Computed values

orthorhombic Ba2SrPd in Immm / r²SCAN / volume 48.9 Å³ per atom
tetragonal ZrNiGe2 in P4/nmm, (112) surface plane / r²SCAN / work function φ 4.39 eV
columbium (Nb), (100) surface plane / r2SCAN+rVV10 / work function φ 3.66 eV; vs measured: work function = 4.02 eV (single crystal, (100) face)
orthorhombic Hg2CdS3 in Cmc21, (010) surface plane / r2SCAN+rVV10 (remark: perhaps lowered by a distortion) / specific surface energy 0.38 J m-2
cubic Y31RuAg32 in Im-3m / r²SCAN / enthalpy of formation -0.30 eV per atom
tetragonal Cd8Zn23CrTe32 in P-42m / r2SCAN+rVV10 / enthalpy of formation -0.50 eV per atom
rhombohedral Pb4Hf3TeO13 in R3m / HSE / calculated smallest direct band-gap energy Eg,dir 3.22 eV / calculated Eg (with SOC) 2.36 eV
monoclinic Na2VO3 in C2/m / HSE / calculated electronic band gap 2.97 eV
thortveitite (Sc2Si2O7) in C2/m / r²SCAN (remark: without LO-TO splitting) / top zone-centre optical mode 1159 cm⁻¹
hexagonal Mg2Mn3O8 in P63mc / HSE / density 4.31 g/cm³ / formation energy with respect to competing phases 21 meV per atom
tetragonal CsLiUF8 in I-4 / HSE / calculated smallest direct band-gap energy Eg,dir 4.56 eV
monoclinic Nb2V2C3 in C2/m, dilute-limit Sn incorporation / r²SCAN / solution energy of Sn relative to its pure element 4.41 eV / ΔH_sol(Sn) at saturation 4.50 eV / Sn impurity relaxation volume Ω_rel 2.8 Å^3
Sc7As2Te2 in Imm2, (051) surface / r2SCAN+rVV10 / specific surface energy 1.13 J m-2
monoclinic Ca3NdMn4O12 in Pm / r²SCAN (remark: 4f levels left out) / calculated electronic band gap 0.00 eV
tetragonal ThCu4Al8 in I4/mmm / r2SCAN+rVV10 / modulus of elasticity in shear 63 GPa / Young's modulus E 160 GPa
trigonal cadmium fluorosulfate (CdS2O6F2) in P-3 / QSGW with the vertex / quasiparticle band gap from QSGW including vertex corrections 9.48 eV / minimum direct band gap from QSGW with vertex corrections 10.36 eV
tetragonal ZnMo8O10 in I41md / r2SCAN+rVV10 / modulus of elasticity in shear 95 GPa / Young's modulus E 251 GPa
orthorhombic Sr8Cu3In4N5 in Immm / r2SCAN+rVV10 / net magnetization 0.00 μ_B/atom
Ac5Rh2O12 in C2/m / r²SCAN / volume 16.6 Å³ per atom
orthorhombic Ni8GaAs2 in Immm, (121) surface plane, NSP calculation / r2SCAN+rVV10 / work function φ 4.74 eV
CaPd2Sb in Pnma / r²SCAN / volume 21.1 Å³ per atom
rhombohedral Sc3IrO6 in R-3, (0001) surface plane / r²SCAN / work function φ 5.12 eV
ZrPdGa2 in Pnma, (211) surface / r²SCAN / work function φ 4.34 eV
orthorhombic Ba2Zn3 in Immm / r2SCAN+rVV10 / volume 29.0 Å³ per atom